DFT results

Crystal, System, Method, Remark, "Second-intermediate free energy referenced to the free reactants (adduct, 25 °C) [kJ mol⁻¹]"
"the aqueous cleavage of the Si-N bond of SiH-NH at a corner of the cage Si4(NH)6, whose other corners bear H (a cluster model of silicon nitride) by acid hydrolysis with H3O⁺", "3 further explicit waters, etchant at 1 mol/L, associative path", ωB97M-V/SMD//B3LYP-D4, this method missed its lab check; a structure keeps a stray imaginary mode, -25.3